Simulation summary

Formula  Space group  Case  Theory  Result  observed
NaS<sub>2</sub>Sb  C2/m, no. 12  +1.5% equibiaxial strain in (001)  r2SCAN  lattice parameter a 12.90 Å; b 5.633 Å; c-axis lattice parameter 5.860 Å; density ρ 3.646 g/cm^3; ⟨d<sub>NN</sub>⟩ 2.578 Å; shortest bond length from Sb to its first coordination sphere 2.416 Å  unstrained NaS2Sb (β, NaCl type, high-temperature modification, Fm-3m): density = 3.6 g/cm³ (X-ray density)
GaLi<sub>2</sub>MnSe<sub>4</sub>  P2/m, no. 10  -  r2SCAN  net magnetic moment μ 0.50 μB per atom  -
MgZnSe2  P3m1  +3% uniaxial strain along [0001]  PBEsol  cell volume per atom 24.6 Å3/atom  -
Pd<sub>2</sub>S<sub>3</sub>  R-3, no. 148  -  r2SCAN  density ρ 5.536 g/cm^3; ⟨d<sub>NN</sub>⟩ 2.426 Å; lattice parameter a 6.137 Å; average distance from the S site to its 4 nearest neighbors 2.446 Å  -
Mo<sub>3</sub>Te<sub>4</sub>  R-3, no. 148  +1.6% biaxial strain in (11-20), no Poisson relaxation  PBEsol  energy relative to the unstrained structure 3.644 meV per atom; average in-plane stress (σ<sub>xx</sub> + σ<sub>yy</sub>)/2 (tensile > 0) 1.394 GPa  -
CdSTe<sub>2</sub>Zn<sub>2</sub>  C222, no. 21  +1% equibiaxial strain in (001)  MACE-MPA-0 (machine-learned potential)  cell volume per atom 25.6 Å3/atom  -
Cu5Sn  Cmmm  at 8 GPa  r2SCAN  cell volume per atom 12.5 Å3/atom  -
Hf4TlGaN2  P-6m2  -  optB88-vdW  average DOS within approximately ±0.2 eV of the Fermi level 0.311 states/eV per atom  -
NbSn<sub>2</sub>  I4/mcm, no. 140  -  r2SCAN  average DOS within approximately ±0.2 eV of the Fermi level 0.580 states/eV per atom; ΔE (vs. Fddd phase) 40.37 meV per atom  -
Co<sub>7</sub>Mn  Fm-3m, no. 225  +1% equibiaxial strain in (110)  WC  net magnetic moment μ 1.52 μB per atom  -
K4NaLiB2P4  Cm  at 1 GPa  LDA  hole effective mass (harmonic mean over directions) 0.954 m0  -
SiSnTa<sub>3</sub>  Cmmm, no. 65  -  PBEsol  cell volume per atom 17.3 Å3/atom  -
AuCd<sub>2</sub>LaTe<sub>4</sub>  P2/m, no. 10  -  r2SCAN  density ρ 7.431 g/cm^3; ⟨d<sub>NN</sub>⟩ 2.956 Å; lattice parameter a 7.531 Å; b 4.429 Å; c-axis lattice parameter 7.574 Å; conventional-cell β 108.7 °  -
Ag<sub>2</sub>Cl<sub>5</sub>In  Cmcm, no. 63  -  PBEsol  cell volume per atom 26.3 Å3/atom  -
C<sub>2</sub>N<sub>2</sub>Te<sub>3</sub>  Pnma, no. 62  under an applied pressure of 0.5 GPa  r2SCAN+rVV10  electron effective mass m* 0.60 m0  -
Cu<sub>2</sub>O<sub>5</sub>Sr<sub>2</sub>  Pbam, no. 55  uniaxial strain ∥ [100]: +2.4%, transverse dimensions constant  HSEsol  energy relative to the unstrained structure 3.682 meV per atom; axial stress under uniaxial loading (tensile positive) 4.009 GPa  -